Calculated properties

According to rev-vdW-DF2//r2SCAN+rVV10, the reaction Hf* + 4 Hacac(g) → Hf vacancy holding 4 H + Hf(acac)4(g) at a top Hf atom (originally bonded to 6 O) on bare monoclinic HfO2(-111) (1.31 nm² cell) (remark: r2SCAN+rVV10 missed its lab check on which materials etch) has a total reaction energy per atom removed of -2.09 eV.
At the PBEsol level, an uncharged 180° domain wall in an SnS-type monolayer of GeSe (started between two rows, two walls per 10 cells) (remark: not checked against measurements; the walls overlap; the wall may be at a saddle, and functionals differ widely) shows a domain-wall energy per unit length (negative when stripes are favoured) of 31.00 meV/Å and a maximum polar displacement between domain walls normalized to the single-domain value of 0.85.
According to r2SCAN+rVV10, one Ar atom on free-standing monolayer 1H-WS2 with two S vacancies, one in each face and as close as they can be (remark: r2SCAN+rVV10 missed its lab check on the few such cases measured) has a physical adsorption energy (negative = energetically favorable) of -0.150 eV.
According to B3LYP-D4/C-PCM with no outer waters, the neutral complex [MoOCl2(OH)(H2O)2] in water (distorted octahedral, S = 1/2) has a harmonic wavenumber of the highest-frequency mode of 3828 cm⁻¹.
At the rev-vdW-DF2 level, Al(CH3)3Cl(ads) on Rh(211) (remark: this method missed its lab check; a pose with a barely broken bond is lower; some starts fell apart, so it may be short-lived) shows a formation energy referenced to solid Al and gas-phase CH4, HCl and H2 of -0.64 eV.
At the r2SCAN + Landauer transport level, the W/N/W sandwich with bcc (110) leads and an N coverage of 3.5 atoms/nm² (layers listed bottom to top, close-packed directions aligned) (remark: this method missed its lab check on sharp joins of pure metals; an idealized interface) shows a RA product of 0.693 fΩ m², a mean probability of electron backscattering at the interface of 35.7 % and a Landauer conductance per unit area of 0.5150 ×10¹⁵ S/m².
At the transition-state theory on r2SCAN+rVV10 level, the reaction [C5H9O2]* + HfCp(NMe2)3 → NMe2* + [C5H9O2]Hf(C5H5)(NMe2)2* (HfCp(NMe2)3 = (cyclopentadienyl)tris(dimethylamido)hafnium) at a full inhibitor layer of pivalic acid (bound by tBuCOOH + OH* → C5H9O2* + H2O; 3.3 per nm²), less one molecule per cell, on amorphous HfO2 with 6.7 OH/nm² (1.19 nm² surface unit cell, gas-phase pressure of 10 Pa) (remark: not checked against measurements; a product has no bond to the surface, and might desorb; an unconfirmed saddle; one patch of a glass that a learned potential made; with estimated vibrations) shows a log10 of net reaction events per site per second at 150 °C, disregarding competing reactions of -17.9, a log10 of net reaction events per site per second at 250 °C, disregarding competing reactions of -15.6 and a log10 of net reaction events per site per second at 350 °C, disregarding competing reactions of -14.0.
According to HSE06, Ta replacing Ti in tetragonal BaTiO3 (using elemental reference phases for the atomic chemical potentials) (remark: the perfect host is probably unstable at 0 K; a hybrid suits this metal reservoir poorly; not checked against measurements) has a ΔHf (EF = E_VBM + Eg/2) of -0.81 eV, a lowest-formation-energy charge state at midgap of 1 e and a ΔEf(q = +1) with the Fermi energy at the VBM of -2.49 eV.